Within DFT-r2SCAN, orthorhombic Mg₂TeS₄ [Fdd2, #43] is found to have a mh* along c of 0.69 m0, a b-axis hole effective mass of 1.2 m0 and an a-axis hole effective mass of 1.4 m0.
NaCo5S8 [C2/m] was studied in DFT-r2SCAN, where its effective mass of holes at an angle of 13° to [10−1] equals 0.54 m0, its b-axis hole effective mass equals 2.2 m0 and its effective mass of holes at an angle of 29° to [101] equals 5.9 m0.
Within r²SCAN+rVV10, monoclinic RbTlGeOS₂ [C2/m, #12] is found to have a b-axis hole effective mass of 0.35 m0, a hole effective mass at 11° from the normal to the bc plane of 3.3 m0 and a hole eff. mass (11° from c) of 8.0 m0.
γ-FeO(OH) [Cmc2₁, #36] was studied in r²SCAN+U+rVV10, where its a-axis hole effective mass equals 1.5 m0, its mh* along c equals 1.9 m0 and its b-axis hole effective mass equals 17 m0.
rhombohedral SrAg₂PbCl₆ [R-3, #148] was studied in r²SCAN+rVV10, where its in-plane (ab) hole effective mass equals 3.9 m0 and its mh* along c equals 6.3 m0.
monoclinic RbMnTiSe₃ [P2₁/m, #11] was studied in r²SCAN+rVV10, where its b-axis hole effective mass equals 1.7 m0 and its mh* (3° from a) equals 32 m0.
Within DFT-r2SCAN, monoclinic CsCdAsO₄ [P2₁/m, #11] is found to have an a-axis hole effective mass of 7.2 m0, a b-axis hole effective mass of 11 m0 and a hole effective mass mh* normal to the (001) plane of 30 m0.
Within DFT-r2SCAN, monoclinic K₃CdF₇ [Cm, #8] is found to have a mh* (7° from a) of 16 m0.